DFT results

With DFT-r2SCAN, we obtain for tetragonal Zn₂RhMg (I4/mmm) a cell volume per atom of 14.2 Å^3/atom.
With PET-MAD, by classical dynamics, we obtain for cryolite (sodium aluminum fluoride) (element: Na, temperature: 600, vacancies: 2) an activation energy for Na diffusion with 2% Na vacancies from MD with a universal potential of 0.40 eV.
Calculations on SnSe grown at 340 °C (anion share 1) with Na at a doping level of 10^18 cm⁻³ with VASP (PBEsol with hybrid band edges) (remark: in holes, at the solubility limit) yield a log₁₀(doping limit/cm⁻³) of 19.58.
With VASP (PBEsol with hybrid band edges), we obtain for AlN, doped with 10^15.2 cm⁻³ Mg, grown at 1180 °C with anion share 1 and 10^0 bar of hydrogen, annealed at 900 °C (remark: hydrogen from H2 or its compound with the anion, whichever gives it the lower chemical potential) an acceptor depth of 1.22 eV.
With DFT-HSE06, we obtain for cubic TiCu₄Te₄ (P4̄3m) a computed energy band gap of 1.67 eV.
Calculations on orthorhombic ZnMgSe₂ (Pna2₁) with r2SCAN+rVV10 yield a cell volume per atom of 24.2 Å^3/atom.
Calculations on orthorhombic SnSrS₃ (Pnma) with DFT-r2SCAN yield a heat of formation of -1.30 eV per atom.
Calculations on rhombohedral SrTiF₆ (strontium hexafluorotitanate) (R3̄) with DFT-r2SCAN yield a total magnetic moment per atom of 0.00 μB/atom.
With VASP (PBEsol), we obtain for GaP:Mg ([Mg] = 1×10¹³ cm⁻³, ε = +0.6%) (remark: the next with an even envelope) an energy gap to the next level of 31.2 meV.
Calculations on sylvanite (AuAgTe₄) with r2SCAN+rVV10 yield a heat of formation of -0.08 eV per atom.
Calculations on SiC: 4H-SiC with 2 Al, 1 C and 1 N added, and 2 Si removed, in charge state −2, structure 214ebe with our DFT code (PBEsol) yield an energy relative to the starting structure of -1.31 eV.
Calculations on Ni2RuZnGa2 (P-3m1) with DFT-r2SCAN yield a cell volume per atom of 12.4 Å^3/atom.